1. Ni (space group Fm-3m), Zr on Ni's site next to a vacancy of Ni, in the lowest form on its migration path: RPBE local moment on the solute -0.2 μB, change in the total moment from the defect -4.3 μB